ScInS2 (R-3m, rhombohedral) | B1WC | calculated Eg^dir: 2.139 eV
SeOCl2 (P21/m, monoclinic) | PBEsol+D3(BJ) | calculated Eg^dir: 3.169 eV
ilmenite-type ZnGeO3, +0.75% shear strain between [0001] and [1-100] | DFT-HSE06 | calculated Eg^dir: 4.601 eV | total energy per atom referenced to zero strain: 0.045 meV per atom | τ_shear: 0.220 GPa
RuO4 (C2/c, monoclinic) | rev-vdW-DF2 | calculated Eg^dir: 2.394 eV
stannite-type Cu2CdSnTe4, +3% uniaxial strain along [100], other dimensions held | DFT-HSE06 | calculated Eg^dir: 0.555 eV
high-pressure clinoenstatite (MgSiO3) (C2/c), +1.8% shear strain between [001] and [010] | DFT-HSE06 | calculated Eg^dir: 6.802 eV | total energy per atom referenced to zero strain: 0.974 meV per atom | τ_shear: 1.721 GPa; vs measured: unstrained MgSiO3 (enstatite, Pbca): band gap 8.8 eV (300 K, normal-incidence specular reflectance)
Ca4MgTe5 (R-3m, rhombohedral), at 6 GPa | SOGGA | calculated Eg^dir: 2.090 eV
CdHgZnS3 (P3m1) | DFT-HSE06 | calculated Eg^dir: 1.281 eV